Simulation summary

* α-cristobalite SiO2(101) slab with single (Q3) silanols at a coverage of 4.9 nm⁻², N atom (in C6H19AlHfN3O2; bonded to 2 C and Hf; one of 3 alike) of the adsorbed product of the step Al-O-H* + Hf(NMe2)4 → Al-O-Hf(NMe2)3* + HNMe2 (earlier: AlMe3 monomer binds at O-H and loses Me as CH4, then H2O replaces the grafted group's Me with OH, releasing CH4 (twice)), θ = 0.61 nm⁻²: r2SCAN+rVV10 (remark: the product may have lower forms) length of the N–C bond 1.45 Å, length of the N–Hf bond 2.03 Å, height z (z = 0 at the top heavy atom of the adsorbate-free surface) 4.6 Å